Simulation summary

- amorphous In-Ga-Zn oxide (In:Ga:Zn = 4:1:1), In atom (bonded to 5 O; to 4 O without the defect; 2.75 Å from the defect) at interstitial H (charge +1; as a hydroxyl; nearest metals In at 2.7 Å, In at 2.8 Å, In at 2.9 Å, In at 3.0 Å and In at 3.1 Å): LAK on r2SCAN geometries (remark: such values missed their lab check, which had only other elements; a learned potential made the glass; includes a lasting rearrangement of the glass) nuclear quadrupole interaction constant C_Q(¹¹⁵In) 162 MHz
- bcc Mo(110) / Mo-terminated A15 Mo3Al(001) junction, lowest layer listed first, 14 and 4 surface cells matched, strain within 2.3%, close-packed rows parallel: r2SCAN + Landauer transport (remark: this method missed its lab check on sharp joins of pure metals; an idealized interface; may not be converged; a lower structure may exist) specific resistance 1.98 fΩ m², average reflection probability R for electrons incident from the lower Mo side 73.8 %, averaged electron reflection probability from the overlying Mo3Al side 47.2 %, conductance per area from the Landauer formula 0.3061 ×10¹⁵ S/m²
- N dangling bond (backed by two Si) with added H near the interface of SiO2 on Si3N4, 6.0 angstroms inside the Si3N4 (amorphous) from interface 2: HISS (remark: one site in one model; shallow levels aren't counted; a lower structure may be missing) charge state stable throughout the band gap of amorphous Si3N4 0.00 e
- copper (111) surface, bare before adsorption, with 27.3 × 10¹⁴ F atoms/cm² adsorbed, 0.66 nm² slab cell: r2SCAN+rVV10 (remark: a rebuilt layer, which a real surface needn't reach) pre-modification mean Bader charge, lifted surface Cu bonded to 5 added F -0.03 e, average Bader charge after modification on lifted surface Cu bonded to 5 added F 1.31 e, pre-modification mean bond distance of intact back bonds to Cu for lifted surface Cu coordinated by 5 added F 2.518 Å, mean interatomic distance r(Cu–Cu) in the intact back bonds once the surface is modified, for a lifted surface Cu with 5 added F attached 3.090 Å
- monoclinic ZrO2, Si replacing Zr, charge +1, spin 1/2, about C1 symmetry, nucleus: Zr with 7 O at 2.03 to 2.29 Å, 2.12 Å from the atom with the most spin: DD-PBE0 on HSE06 geometries ⁹¹Zr quadrupole coupling constant C_Q -20.5 MHz, net unpaired spin inside the atomic Voronoi polyhedron -0.008 electrons
- h-BN-like ZnO with 66.7% Mg substitution on the cation sublattice, layers constrained to be planar, in-plane lattice fixed to that of wurtzite (0001) at +2% biaxial strain, one Mg32Zn16O48 special quasirandom structure: DFT (PBEsol) (remark: not checked against measurements) total energy relative to the wurtzite-structure film 37.7 meV per formula unit
- solid Zn2(C6H12NS2)4 (C6H12NS2 has SMILES CCN(C(=S)[S-])C(C)C), molecular crystal, space group P21/c, 2 formula units per primitive cell: PBE0-D4//rev-vdW-DF2 (remark: the same calculation in rev-vdW-DF2 missed its lab check on differences between like compounds; melting and decomposition are ignored; this method overstates metal-organics' vapor pressures, on average over tenfold) log10 of the vapor pressure in Pa at 25 °C -7.1, log10 of the vapor pressure in Pa at 175 °C 1.5, log10 of the vapor pressure in Pa at 225 °C 3.2, log10 of the vapor pressure in Pa at 275 °C 4.6, sublimation temperature at 1 Torr vapor pressure 465 K
- reaction (CH3)3CNH2* + O* → CH3C(CH2)(CH3)NH2* + OH* on the Mo(110) surface: harmonic transition-state theory on r2SCAN+rVV10//rev-vdW-DF2 (remark: the same calculation in rev-vdW-DF2 missed its lab check on barriers) log10 of the forward rate constant in s⁻¹ at 200 °C, per site at unit coverages -2.2, log10 of the forward rate constant in s⁻¹ at 300 °C, per site at unit coverages 0.2, log10 of the forward rate constant in s⁻¹ at 400 °C, per site at unit coverages 1.9, log10 of the reverse rate coefficient in s⁻¹ per surface site at 300 °C, for unit coverages of the reacting species 5.4
- Heusler LuCu2In (Fm-3m), (111) top surface, current in that plane and perpendicular to [10-1], single crystal with fully diffuse surfaces: r2SCAN + a Boltzmann size-effect model (remark: not checked against measurements; its bulk resistivity comes from a calculation that missed its lab check) electrical resistivity as a 5 nm thin film at 295 K 32.0 μΩ-cm, electrical resistivity as a 10 nm thin film at 295 K 22.8 μΩ-cm, electrical resistivity as a 20 nm thin film at 295 K 18.1 μΩ-cm
- HCN adsorbed on Si-terminated TiSi(210) (axes b < c < a): rev-vdW-DF2 (remark: this method missed its lab check) chemisorption or physisorption energy (negative if bound) -1.82 eV, ΔE_form with CH4, NH3 and H2 gases as the energy reference 1.39 eV
- single Cu atom on freestanding pristine monolayer InSe: RPBE on r2SCAN+rVV10 geometries (remark: not checked against measurements; may not be converged) out-of-plane migration barrier through the layer, starting at the deepest site 0.77 eV
- (0001)-oriented α-quartz (SiO2) with 9.7 × 10¹⁴ geminal surface hydroxyls per cm², etch step (*O)SiF3 + HBr(g) → *OH + SiBrF3(g) (HBr breaking the last Si-O back bond; once the site has reacted with 1 HF), A_cell = 1.44 nm²: r2SCAN+rVV10 Si-Br distance at the transition state (a bond that the reaction forms) 2.70 Å, O-H distance at the transition state (a bond that the reaction forms) 1.01 Å, bromine–hydrogen separation in the transition state for the bond that breaks 2.18 Å, silicon–oxygen separation in the transition state for the bond that breaks 1.76 Å
- Ge(111) surface with each topmost Ge atom bonded to one H atom, etch step (*Ge)3GeH + H2O(g) → (*Ge)3Ge(OH) + H2(g) (H2O replacing H), A_cell = 1.25 nm²: transition-state theory on HSE06-D3(BJ)//r2SCAN+rVV10 with a CCSD(T) cluster correction (remark: r2SCAN+rVV10 missed its lab check on barriers) log₁₀[r(1 Torr, 25 °C)/s⁻¹] for reaction from the gas phase (r per free site) -29.5, log₁₀[r(1 Torr, 250 °C)/s⁻¹] for reaction from the gas phase (r per free site) -15.6, log₁₀[r(1 Torr, 600 °C)/s⁻¹] for reaction from the gas phase (r per free site) -8.1, decadic logarithm of the barrier-crossing rate constant in s⁻¹ from the adsorbed state at 25 °C -22.9
- bond scission of adsorbed CH3NH that gives CH2NH* and H* on rhodium (111): harmonic transition-state theory on rev-vdW-DF2 (remark: this method missed its lab check on barriers) log10 of the rate constant of the forward reaction in s⁻¹ at 200 °C 7.9, log10 of the rate constant of the forward reaction in s⁻¹ at 300 °C 8.7, log10 of the rate constant of the forward reaction in s⁻¹ at 400 °C 9.3, log10 of the reverse rate coefficient in s⁻¹ per surface site at 300 °C, for unit coverages of the reacting species 6.7
- clean (100) surface of silicon with p(2×2) ordering of buckled dimers, C atom (bonded to 3 F and C; one of 2 alike) of intact adsorbed hexafluoroacetylacetone (enol), at a coverage of 0.85/nm²: HSE06 ΔSCF on r2SCAN+rVV10 geometries (remark: its lab check passed, but had no case like this; less sure, as electrons probably drifted into a level that the hole pulls down) C 1s binding energy (referenced to the vacuum level of the adsorbate-free surface, calibrated to one measured line) 297.44 eV
- gaseous HfPhCl3, name: trichloro(phenyl)hafnium: ωB97X-D3(BJ) ZPE 2.569 eV